interstitial H near the SiO₂/4H-SiC interfaces on both polar faces, 4.7 Å into the 4H-SiC from interface 2, the C face, (000-1), of 4H-SiC against SiO2, bonded to 1 C + 1 Si at charge +1, bonded to 3 Si at charge -1 | r2SCAN (remark: one site in one model; shallow levels aren't counted) | equilibrium defect charge at EF − EV = 0, referenced to the 4H-SiC valence band 1 e | stable charge q for a Fermi energy at the 4H-SiC conduction-band edge -1 e